Simulation summary

ordered CdSe0.4Te0.6 (Cm), (010) face, 6.9 Å film
functional: DFT-HSE06
VBM depth below vacuum: 5.96 eV

Ta2O5 (Cmmm), (010) surface, 19.4 Å film
functional: AM05
VBM depth below vacuum: 5.52 eV

Mg2Cd2HgTeSe4 (C2), (100) surface, 14.5 Å film
functional: DFT-PBEsol
remark: doubtful: the cells may differ in a second way, such as a distortion that only some of them made, so their differences needn't come from the stated change
VBM depth below vacuum: 5.57 eV

InGaS2 (R3m), sheet, 1 layer
functional: PBE0@PBE
remark: doubtful
VBM depth below vacuum: 7.10 eV